KBa₄B₃N₆(100) in Im-3m; r2SCAN; surface energy: 0.68 J/m²